| compound | symmetry | case | method | remark | ²⁷Al isotropic hyperfine coupling constant [MHz] | ²⁷Al anisotropic hyperfine constant b (A∥ = a + 2b) [MHz] |
|---|---|---|---|---|---|---|
| wurtzite AlN | P63mc | Zn on Al's site next to interstitial H, charge -1, spin 1/2, about Cs symmetry, nucleus: Al with 4 N at 1.84 to 1.91 Å, 3.9 Å from the atom with the most spin, mean of 2 alike | r²SCAN on HSE06 geometries | this charge is never the stable one; the isotropic part lacks core polarization | 41.2 | 3.64 |
| alpha-alumina | R-3c, no. 167 | Y atom occupying an Al lattice site paired with interstitial O, charge -1, spin 1/2, about C1 symmetry, nucleus: Al with 6 O at 1.84 to 2.02 Å, 1.84 Å from the atom with the most spin | DD-PBE0 on HSE06 geometries | this charge is never the stable one; the isotropic part lacks core polarization | -19.2 | 1.00 |
| gallium nitride (GaN) | - | Al atom occupying a Ga lattice site paired with a Li atom occupying a Ga lattice site, charge -1, spin 1/2, about C1 symmetry, nucleus: Al with 4 N at 1.83 to 1.92 Å, part of the defect, 3.87 Å from the atom with the most spin | DD-PBE0 on HSE06 geometries | the isotropic part lacks core polarization | -1.28 | 0.29 |